Simulation summary

Calculations on the reaction O-Co(C5H5)* + H2O + H2O → O-Co(OH)* + CpH + H2O (co-reactant's ligand exchange; following O-H* + CoCp2 → O-Co(C5H5)* + CpH; the grafted Co is bonded to one O and one OH of the surface) on alpha-cristobalite SiO2 (101) surface, single silanol coverage 4.9 /nm² (lateral cell area of 1.63 nm²) with rev-vdW-DF2//r2SCAN+rVV10 (remark: not checked against measurements; the reference surface isn't in its lowest form; the reference surface relaxed to a lower form) yield a co-adsorption energy of both molecules before reaction (negative if bound) of -1.49 eV, a reaction energy (from the separated reactants to the separated products) of 0.54 eV, a reaction energy (from the separated reactants to the adsorbed products, before desorption) of -1.45 eV and a desorption energy of both gaseous products of 1.99 eV.

With rev-vdW-DF2//r2SCAN+rVV10, we obtain for the etch step (*Si)3Si(CH3) + H2O(g) + H2O(g) → (*Si)2Si(CH3)(OH) + *SiH + H2O(g) (H2O breaking the Si-Si back bond, with a second H2O as the proton's relay) on CH3/Si(111) at 1 ML coverage (one CH3 on every topmost Si) (1.15 nm² slab model) (remark: not checked against measurements) a co-adsorption energy of both molecules before reaction (negative if bound) of -0.45 eV, a reaction energy (from the separated reactants to the separated products) of 0.82 eV, a reaction energy (from the separated reactants to the adsorbed products, before desorption) of 0.52 eV and a desorption energy of the gaseous product of 0.30 eV.

Calculations on the etch step *Al + *OH + HF(g) + HF(g) → *Al-F + HF(g) + H2O(g) (HF turning OH into H2O, with a second HF as the proton's relay) on AlN(0001) face with θ_OH = 3/4 and θ_H2O = 1/4 on the topmost Al sites (1.00 nm² slab model) with r2SCAN+rVV10 (remark: not checked against measurements; other bonds change too; the polar slab has an unscreened field; the surface is metastable, as it has a lower form) yield a co-adsorption energy of both molecules before reaction (negative if bound) of -1.73 eV, a reaction energy (from the separated reactants to the separated products) of -0.41 eV, a reaction energy (from the separated reactants to the adsorbed products, before desorption) of -1.78 eV and a desorption energy of both gaseous products of 1.37 eV.

With HSE06-D3(BJ)//r2SCAN+rVV10, we obtain for the etch step (*N)SiF3 + HF(g) + HF(g) → *NH + HF(g) + SiF4(g) (HF breaking the last Si-N back bond, with a second HF as the proton's relay; once the site has reacted with 2 HF) on amorphous Si3N4 with F and NH surface densities of 4.3 and 4.3 nm⁻², respectively (four-coordinate Si site, Si-F = 1.57/1.57/1.58 Å and Si-N = 1.68 Å in the initial state, 1.68 Å bond dissociates, 1.16 nm² periodic cell) (remark: not checked against measurements; a lower adsorbed state, with the proton already passed, may exist; one patch of a glass that a learned potential made; one site of one small amorphous model; the reference surface relaxed to a lower form; the surface is metastable, as it has a lower form) a co-adsorption energy of both molecules before reaction (negative if bound) of -0.92 eV.

Calculations on the etch step (*Ge)2(*GeH)GeF + HF(g) + HF(g) → (*Ge)2GeF2 + *GeH2 + HF(g) (HF breaking the Ge-Ge dimer bond, with a second HF as the proton's relay) on hydrogen-passivated Ge(100)-2×1 surface with one hydrogen atom on each dimer atom (1.28 nm² slab model) with RPBE//r2SCAN+rVV10 (remark: not checked against measurements) yield a co-adsorption energy of both molecules before reaction (negative if bound) of -0.41 eV, a reaction energy (from the separated reactants to the separated products) of -0.17 eV, a reaction energy (from the separated reactants to the adsorbed products, before desorption) of -0.31 eV and a desorption energy of the gaseous product of 0.14 eV.

With ωB97M-V//r2SCAN+rVV10, we obtain for the etch step *Ti + *OH + HF(g) + H2O(g) → *Ti-F + H2O(g) + H2O(g) (HF turning OH into H2O, with H2O as the proton's relay) on hydroxylated anatase TiO2(001) bearing 4.7 terminal OH groups per nm² (A = 1.28 nm² per surface cell) (remark: not checked against measurements) a co-adsorption energy of both molecules before reaction (negative if bound) of -1.29 eV.